DFT results

We ran r2SCAN ΔSCF on r2SCAN+rVV10 geometries on a surface O atom (bonded to Si, and to Al of the adsorbate; 0.3 Å below the adsorbate-free surface's top heavy atom) beside the adsorbed product of the step O-AlEt2* + H2O → O-AlEt(OH)* + C2H6 (earlier: AlEt3 monomer binds at O-H and loses Et as C2H6) on low-cristobalite SiO2 (101) facet terminated by single silanols at 4.9/nm² (adsorbed at a surface density of 0.61 × 10¹⁴ per cm²) (remark: its lab check passed, but had no case like this; the product may have lower forms) and found that its O 1s XPS binding energy referred to the vacuum level of the surface before adsorption and calibrated to a single measured peak is 536.76 eV, its ΔBE(O 1s) vs. the substrate peak is -1.21 eV, its ΔBE_initial(O 1s) vs. substrate peak is -1.15 eV and its O 1s final-state shift vs. the substrate line is -0.06 eV.